First-principles data

According to r2SCAN+rVV10, the reaction Si-O + NH3 → Si-NH2 + H-O of one molecule with one Si-O bond in porous organosilicate glass (SiCOH) with two methyl groups to three Si (modelled as Si27C18O45H54) (at one 1.64 Å bond picked for a low transition state, with the attacked Si bonded to 3 O and 1 C, and the leaving O to 2 Si at an angle of 128° to the bond, in the product) (remark: the glass is a bond-switching model) has a d(Si–O) between the attacked and leaving atoms of 3.32 Å, an interatomic distance from the attacked Si center to the N of the reacting molecule of 1.74 Å, a distance between the N of the molecule and the transferred H of 1.77 Å and a d(O_leaving–H_transferred) of 0.99 Å.